First-principles data

Compound & Space group & System & Functional & Remark & Result \\
\hline
CH₃OH* → CH₃O* + H* on Ir(111) precovered with 13.6 F/nm² & - & 1.03 nm² surface supercell & optB88-vdW//rev-vdW-DF2 & not checked against measurements & surface reaction energy ΔE, each adsorbate in its own cell 1.17 eV \\
Si–N bond cleavage in SiH₂(NH₂)–NHSiH₃ (cluster model of H-rich nitride or polysilazane) by HF in aqueous solution & - & with 3 extra explicit water molecules and 1 M etchant, via an associative route & ωB97M-V/SMD//B3LYP-D4 & this method missed its lab check & product complex (PC) electronic energy relative to infinitely separated reactants -136.8 kJ/mol \\
TaN & P6̄m2 & Si randomly substituted for Ta, 24% of Ta sites, equivalent to 11.8 per 100 total lattice sites, no thermal vibrations, isotropic average & PBEsol + Kubo-Greenwood & not checked against measurements; unreliable and perhaps mostly an artifact, as the method gives even the perfect crystal a sizable resistivity; the host has few or slow carriers, so it may be off severalfold; many defects may have changed form on relaxing & residual (zero-temperature) resistivity 533 μΩ-cm; residual resistivity per unit defect concentration 45 μΩ cm per % of sites \\
HCHO(a) → HCO(a) + H(a) on the Si-terminated (101̄2) face of TaSi₂ & - & - & harmonic transition-state theory on rev-vdW-DF2 & this method missed its lab check on barriers; the surface itself rearranges & log10 of the rate constant of the forward reaction in s⁻¹ at 200 °C 3.1; log10 of the rate constant of the forward reaction in s⁻¹ at 300 °C 4.9; log10 of the rate constant of the forward reaction in s⁻¹ at 400 °C 6.1; log10 of the reverse reaction rate per site in s⁻¹ at unit coverages and 300 °C 7.2; common logarithm of the reaction probability per molecule striking the surface from the gas at 300 °C 0.0 \\